PBEsol+DMFT at 600 K, paramagnetic predicts that clinopyroxene CaCoSi<sub>2</sub>O<sub>6</sub> has a maximum instantaneous local moment along a single axis (DMFT) of 2.90 Bohr magnetons and a max. long-lived local moment m<sub>z</sub> (DMFT, PM phase) of 2.88 Bohr magnetons. PBEsol+DMFT at 600 K, paramagnetic predicts that Ba<sub>2</sub>CoGe<sub>2</sub>O<sub>7</sub> (C2/c, No. 15) has a maximum instantaneous local moment along a single axis (DMFT) of 2.89 Bohr magnetons, a max. long-lived local moment m<sub>z</sub> (DMFT, PM phase) of 2.90 Bohr magnetons and a PM-phase electronic gap within DMFT of 3.12 eV. r2SCAN+DMFT at 600 K, paramagnetic gives BiTiRuO<sub>6</sub> (P312, No. 149) a maximum instantaneous local moment along a single axis (DMFT) of 2.65 Bohr magnetons and a max. long-lived local moment m<sub>z</sub> (DMFT, PM phase) of 2.33 Bohr magnetons. PBEsol+DMFT at 600 K, paramagnetic gives Tl<sub>2</sub>Fe(SO<sub>4</sub>)<sub>2</sub>·6H<sub>2</sub>O (P2<sub>1</sub>/c, No. 14) a maximum instantaneous local moment along a single axis (DMFT) of 3.89 Bohr magnetons, a max. long-lived local moment m<sub>z</sub> (DMFT, PM phase) of 3.87 Bohr magnetons and a PM-phase electronic gap within DMFT of 3.24 eV. PBEsol+DMFT at 600 K, paramagnetic predicts that 1T-Li<sub>2</sub>MnO<sub>2</sub> has a maximum instantaneous local moment along a single axis (DMFT) of 4.86 Bohr magnetons, a max. long-lived local moment m<sub>z</sub> (DMFT, PM phase) of 4.85 Bohr magnetons and an energy gap from paramagnetic DMFT of 4.8 eV. PBEsol+DMFT at 600 K, paramagnetic predicts that pyrochlore Dy<sub>2</sub>V<sub>2</sub>O<sub>7</sub> (remark: 4f moments left out; 4f levels left out) has a maximum instantaneous local moment along a single axis (DMFT) of 1.52 Bohr magnetons, a max. long-lived local moment m<sub>z</sub> (DMFT, PM phase) of 0.99 Bohr magnetons and a PM-phase electronic gap within DMFT of 0.3 eV. PBEsol+DMFT at 600 K, paramagnetic gives CaV2O5 (Pmmn) a maximum instantaneous local moment along a single axis (DMFT) of 1.58 Bohr magnetons, a max. long-lived local moment m<sub>z</sub> (DMFT, PM phase) of 1.00 Bohr magnetons and a PM-phase electronic gap within DMFT of 0.8 eV. r2SCAN+DMFT at 600 K, paramagnetic predicts that LiNi<sub>3</sub>O<sub>4</sub> (C2/m, No. 12) has a maximum instantaneous local moment along a single axis (DMFT) of 1.90 Bohr magnetons and a max. long-lived local moment m<sub>z</sub> (DMFT, PM phase) of 1.86 Bohr magnetons.